Calculations on Int-2 in the breaking of the silicon–germanium bond of SiH(OH)$_{2}$–GeH$_{3}$ (cluster model for SiGe) by aqueous HF$_{2}$⁻ with NH$_{4}$⁺ (3 further explicit waters, etchant at 1 mol/L, its parts already together, associative path; at this point: with the bond broken and a new group on the center) with ωB97M-V/SMD//B3LYP-D4 yield a charge of the central Si in Knizia's intrinsic atomic orbital scheme of 1.73 e, a charge of the departing Ge atom in the intrinsic atomic orbital basis of -0.33 e and a WBI of the newly formed Si–F bond of 0.61. Calculations on the second intermediate in the aqueous cleavage of the Si-Si bond of SiH2(OH)-SiH3 (a cluster model of silicon) by F⁻ with NH4⁺ (3 further explicit waters, etchant at 1 mol/L, its parts already together, associative path; at this point: with the bond broken and a new group on the center) with ωB97M-V/SMD//B3LYP-D4 yield a charge of the central Si in Knizia's intrinsic atomic orbital scheme of 1.42 e, a charge of the departing Si atom in the intrinsic atomic orbital basis of -0.20 e and a WBI of the newly formed Si–F bond of 0.59. With ωB97M-V/SMD//B3LYP-D4, we obtain for the third transition state in the aqueous cleavage of the Si-Si bond of SiH3-SiH3 (a cluster model of silicon) by OH⁻ (2 further explicit waters, etchant at 1 mol/L, associative path; at this point: H transfer) a charge of the central Si in Knizia's intrinsic atomic orbital scheme of 1.01 e and a charge of the departing Si atom in the intrinsic atomic orbital basis of -0.03 e. With ωB97M-V/SMD//B3LYP-D4, we obtain for INT2 for Si–Ge bond cleavage in Si(GeH$_{3}$)(OH)$_{2}$-GeH$_{3}$ (SiGe cluster model) by aqueous OH⁻ (1 further explicit water, etchant at 1 mol/L, associative path; at this point: with the bond broken and a new group on the center) a charge of the central Si in Knizia's intrinsic atomic orbital scheme of 1.59 e and a charge of the departing Ge atom in the intrinsic atomic orbital basis of -0.38 e.